Simulation summary

Compound & Case & Functional & Remark & Result \\
\hline
gaseous ReH4⁻ & quintet, anion of: rhenium tetrahydride & ωB97M-V//ωB97X-D3(BJ) & - & electronic energy of the triplet relative to the quintet 0.15 eV; electronic energy of the singlet relative to the quintet 0.19 eV \\
gaseous CoCl2(tmeda)⁺ & quintet, cation of: dichloro(tetramethylethylenediamine)cobalt & B2GP-PLYP-D3(BJ)//ωB97X-D3(BJ) & - & electronic energy of the triplet relative to the quintet 0.51 eV \\
gaseous Nb(SH)2⁻ & quintet, anion of: bis(sulfanyl)niobium & PBE0-D3(BJ)//ωB97X-D3(BJ) & a ground state's spin is unsure & electronic energy of the triplet relative to the quintet 0.38 eV \\
gaseous Mo(O)H⁻ & quintet, anion of: hydridooxomolybdenum & B2GP-PLYP-D3(BJ)//ωB97X-D3(BJ) & a ground state's spin is unsure & electronic energy of the triplet relative to the quintet 0.09 eV \\
gaseous IrFCl⁺ & quintet, cation of: chlorofluoroiridium & PBE0-D3(BJ)//ωB97X-D3(BJ) & the triplet is spin-contaminated, so the true gap may differ much & electronic energy of the triplet relative to the quintet 0.37 eV \\
gaseous MoMe(CO)⁻ & quintet, anion of: carbonyl(methyl)molybdenum & ωB97M-V//ωB97X-D3(BJ) & a ground state's spin is unsure & electronic energy of the triplet relative to the quintet 0.15 eV \\
gaseous Mo(PF3) & name: (trifluorophosphine)molybdenum & r2SCAN-D4//ωB97X-D3(BJ) & the triplet is spin-contaminated, so the true gap may differ much; a ground state's spin is unsure & electronic energy of the triplet relative to the quintet 0.60 eV \\
gaseous FeS & name: iron monosulfide & PBE0-D3(BJ)//ωB97X-D3(BJ) & the triplet is spin-contaminated, so the true gap may differ much & electronic energy of the triplet relative to the quintet 0.82 eV \\
gaseous MnMe(CO)2 & name: dicarbonyl(methyl)manganese & r2SCAN-D4//ωB97X-D3(BJ) & the triplet is spin-contaminated, so the true gap may differ much & electronic energy of the triplet relative to the quintet 0.09 eV \\
gaseous Mo(allyl)(CO)⁺ & quintet, cation of: (allyl)(carbonyl)molybdenum & ωB97M-V//ωB97X-D3(BJ) & a ground state's spin is unsure & electronic energy of the triplet relative to the quintet 0.12 eV \\
gaseous MoCl2(NMe2)⁻ & quintet, anion of: dichloro(dimethylamido)molybdenum & r2SCAN-D4//ωB97X-D3(BJ) & - & electronic energy of the triplet relative to the quintet 0.38 eV \\
gaseous FeCl2(CO)2 & name: dicarbonyldichloroiron & PBE0-D3(BJ)//ωB97X-D3(BJ) & - & electronic energy of the triplet relative to the quintet 0.48 eV \\
gaseous ReH3 & name: rhenium trihydride & r2SCAN-D4//ωB97X-D3(BJ) & a ground state's spin is unsure & electronic energy of the triplet relative to the quintet 0.21 eV \\
gaseous Mn(CO)4⁺ & quintet, cation of: tetracarbonylmanganese & B2GP-PLYP-D3(BJ)//ωB97X-D3(BJ) & a ground state's spin is unsure & electronic energy of the triplet relative to the quintet -0.06 eV \\
gaseous OsCl3⁻ & quintet, anion of: osmium trichloride & ωB97M-V//ωB97X-D3(BJ) & - & electronic energy of the triplet relative to the quintet 0.43 eV \\
gaseous V(NEtMe) & name: (ethylmethylamido)vanadium & B2GP-PLYP-D3(BJ)//ωB97X-D3(BJ) & the triplet is spin-contaminated, so the true gap may differ much & electronic energy of the triplet relative to the quintet 0.46 eV \\